| Crystal | Space group | Case | Theory | Strain-induced change in total energy [meV/atom] | Axial stress under uniaxial loading (tensile positive) [GPa] |
|---|---|---|---|---|---|
| TaMo$_{5}$ intermetallic | P2/m, #10 | ε_[010] = +3%, uniaxial | SevenNet-l3i5 (machine-learned potential) | 6.135 | 4.042 |